First-principles data

formula; symmetry; case; method; result; experiment
MgCu4S3Te2; R3m; -; HSEsol; D(E) averaged from about 0.2 eV below to about 0.2 eV above E_F 0.561 states/eV per atom; -
TiSSe; R-3m; -; HSE06+D3(BJ); D(E) averaged from about 0.2 eV below to about 0.2 eV above E_F 0.086 states/eV per atom; -
Sc2IrAg; Fm-3m; -; vdW-DF-cx; "D(E) averaged from about 0.2 eV below to about 0.2 eV above E_F 0.601 states/eV per atom; avg. Fermi velocity v_F 4.773 10⁵ m/s"; -
TaTiGe2Si2; Amm2; -; HSE06; D(E) averaged from about 0.2 eV below to about 0.2 eV above E_F 0.369 states/eV per atom; -
VIr3; P63/mmc; -; BLYP; D(E) averaged from about 0.2 eV below to about 0.2 eV above E_F 0.427 states/eV per atom; -
WCoP; P-62m; -; TPSS; D(E) averaged from about 0.2 eV below to about 0.2 eV above E_F 0.632 states/eV per atom; -
Cu; Fm-3m; +1.8% shear strain between [001] and [110]; PBEsol; "D(E) averaged from about 0.2 eV below to about 0.2 eV above E_F 0.299 states/eV per atom; avg. Fermi velocity v_F 10.85 10⁵ m/s; direction-averaged Drude plasma frequency 9.108 eV; orientationally averaged ρλ figure of merit 6.481 10⁻¹⁶ Ω m²; energy difference ΔE with respect to the unstrained lattice 1.004 meV per atom; σ_shear 1.639 GPa"; unstrained Cu (Fm-3m): plasma energy 9.3 eV (bulk)
MgLa2YN; P4/mmm; -; r²SCAN; D(E) averaged from about 0.2 eV below to about 0.2 eV above E_F 1.102 states/eV per atom; -
VTa3CN3; P3m1; lattice fixed to that of VW3CN3; HSE06; D(E) averaged from about 0.2 eV below to about 0.2 eV above E_F 0.261 states/eV per atom; -
BaCaAu2Ag2; P-3m1; pressure: 4 GPa; LDA; D(E) averaged from about 0.2 eV below to about 0.2 eV above E_F 0.312 states/eV per atom; -
CuGaSn; P4/nmm; -; r²SCAN; "D(E) averaged from about 0.2 eV below to about 0.2 eV above E_F 0.356 states/eV per atom; direction-averaged Drude plasma frequency 7.760 eV; ω_p (basal plane) 8.117 eV; Drude plasma energy ħω_p along the c axis 6.991 eV; orientationally averaged ρλ figure of merit 9.785 10⁻¹⁶ Ω m²; resistivity–mean free path product in the basal plane 9.020 10⁻¹⁶ Ω m²"; -
Hf2NbTiN2; Amm2; -; LDA; D(E) averaged from about 0.2 eV below to about 0.2 eV above E_F 0.446 states/eV per atom; -
HfS; P63/mmc; lattice fixed to that of TiS; PBEsol; "D(E) averaged from about 0.2 eV below to about 0.2 eV above E_F 0.360 states/eV per atom; avg. Fermi velocity v_F 4.738 10⁵ m/s; direction-averaged Drude plasma frequency 4.707 eV; ω_p (basal plane) 4.697 eV; Drude plasma energy ħω_p along the c axis 4.727 eV; orientationally averaged ρλ figure of merit 13.53 10⁻¹⁶ Ω m²"; -
CaRu2Ga3; P6/mmm; -; PBEsol; "D(E) averaged from about 0.2 eV below to about 0.2 eV above E_F 0.871 states/eV per atom; G_VRH 48.99 GPa; Hill-averaged Young's modulus 129.4 GPa; elastic constant C11 153.1 GPa; elastic constant C12 68.37 GPa; elastic constant C13 116.0 GPa"; -
Mg3Ca; P63/mmc; lattice fixed to that of Mg3Y; r²SCAN; D(E) averaged from about 0.2 eV below to about 0.2 eV above E_F 0.564 states/eV per atom; -
LaFeAl4Ge2; R-3m; -; r²SCAN; D(E) averaged from about 0.2 eV below to about 0.2 eV above E_F 0.563 states/eV per atom; -